{"formula": "Si(111) surface with every top-layer atom capped by a single H", "case": "recoil ejection of H from the surface, kick along the outward normal to the H atom, which has 1 H-Si bond to the surface and is outermost, 1.15 nm² cell at 0 K", "xc": "DFT (r2SCAN)", "bond length d_H–Si to the substrate before the impulse [Å]": 1.50, "pre-kick Bader charge of the kicked H [e]": -0.61}